crystal  space group  system  method  result
ScV2Ru3  P4/mmm  -  DFT-r2SCAN  interband ε2 (3 eV) 28; interband ε2 (5 eV) 13
K2EuI4  Pbam  -  r2SCAN+U  mean spins with what they induce (Eu) 6.95 μB
CaFe₂Si₂B  P4/mmm  -  DFT-r2SCAN  interband ε2 (0.5 eV) 33; interband ε2 (0.75 eV) 34; interband ε2 (1 eV) 25; interband ε2 (1.25 eV) 21; interband ε2 (1.5 eV) 18; interband ε2 (2 eV) 12
AlRuIrO₆  P3̄1c  -  DFT-r2SCAN  log moment slope with log volume 1.70; hydrostatic bulk modulus 246 GPa
Ce₃Sn  Pm3̄m  119Sn Mössbauer spectrum  DFT-r2SCAN  isomer shift against CaSnO3 or SnO2 (Sn) 1.75 mm/s; quadrupole splitting (Sn) 0.00 mm/s
Zr₄AgZn₅  P4/mmm  -  DFT-r2SCAN  elastic constant (C11) 135 GPa; elastic constant (C12) 100 GPa; elastic constant (C13) 97.6 GPa; elastic constant (C33) 141 GPa; elastic constant (C44) 64.3 GPa; elastic constant (C66) 80.3 GPa
PdPtZn  Cmmm  -  DFT-r2SCAN  nearest neighbours (Pd–Zn) 2.61 Å; nearest neighbours (Pt–Zn) 2.61 Å
Cu₂Zn  Cmcm  -  DFT-r2SCAN  reflectance (450 nm) 59 %; reflectance (550 nm) 84 %; reflectance (633 nm) 90 %; reflectance (650 nm) 91 %